Computed values

| formula | space group | functional | result |
|---|---|---|---|
| monoclinic FeIF3 | #14 | r2SCAN+U | calculated least direct gap 1.33 eV; calculated band gap with spin-orbit coupling 1.17 eV |
| monoclinic NpTlS2F | #11 | HSE06 | calculated least direct gap 2.22 eV |
| monoclinic Np2ZnRb2S6 | #12 | HSE06 | calculated least direct gap 2.47 eV |
| K2WBr4F2 | C2/m | HSE06 | calculated least direct gap 1.80 eV |
| C18H22Br4Hg2S2 | P-1 | HSE06 | calculated least direct gap 3.93 eV; calculated band gap with spin-orbit coupling 3.90 eV; calculated least direct gap with spin-orbit coupling 3.92 eV |
| trigonal HfCdTeO6 | #163 | HSE06 | calculated least direct gap 4.22 eV; calculated band gap with spin-orbit coupling 3.94 eV; calculated least direct gap with spin-orbit coupling 4.21 eV |
| trigonal NiGeSbO6 | #163 | HSE06 | calculated least direct gap 1.02 eV; calculated band gap with spin-orbit coupling 0.95 eV |
| NH4F·NH3 | Pca21 | HSE06 | calculated least direct gap 6.54 eV; calculated band gap with spin-orbit coupling 6.54 eV |